First-principles data

r2SCAN+U shifted to the HSE06 gap run on tetragonal SrMnSi₄O₁₀ (P4/ncc, tetragonal) finished: direct-transition absorption onset at α = 1 × 10⁴ cm⁻¹ = 6.05 eV, theoretical absorption threshold measured from the band-gap energy = 2.31 eV, direct-transition absorption onset at α = 10 × 10⁴ cm⁻¹ = 7.85 eV, direct-transition absorption coefficient α(589 nm) = 0.00 per μm, maximum theoretical PV efficiency for a 0.5-micrometer-thick absorber (direct absorption only) = 0.0 %
r2SCAN+rVV10 shifted to the HSE06 gap run on triclinic C₁₄H₁₃N₅O₅S (P1̄, triclinic) finished: direct-transition absorption onset at α = 1 × 10⁴ cm⁻¹ = 3.84 eV, theoretical absorption threshold measured from the band-gap energy = 0.47 eV, direct-transition absorption onset at α = 10 × 10⁴ cm⁻¹ = 4.54 eV, direct-transition absorption coefficient α(589 nm) = 0.00 per μm, maximum theoretical PV efficiency for a 0.5-micrometer-thick absorber (direct absorption only) = 0.5 %
r2SCAN+rVV10 shifted to the HSE06 gap run on C7H5O2Cl (P21) finished: direct-transition absorption onset at α = 1 × 10⁴ cm⁻¹ = 3.46 eV, theoretical absorption threshold measured from the band-gap energy = 0.01 eV, direct-transition absorption onset at α = 10 × 10⁴ cm⁻¹ = 3.48 eV, direct-transition absorption coefficient α(589 nm) = 0.00 per μm, maximum theoretical PV efficiency for a 0.5-micrometer-thick absorber (direct absorption only) = 1.4 %
r2SCAN+U shifted to the HSE06 gap run on rhombohedral Li₂CoMnCl₆ (R3, rhombohedral) finished: direct-transition absorption onset at α = 1 × 10⁴ cm⁻¹ = 4.09 eV, theoretical absorption threshold measured from the band-gap energy = 0.01 eV, direct-transition absorption onset at α = 10 × 10⁴ cm⁻¹ = 4.74 eV, direct-transition absorption coefficient α(589 nm) = 0.00 per μm, maximum theoretical PV efficiency for a 0.5-micrometer-thick absorber (direct absorption only) = 0.0 %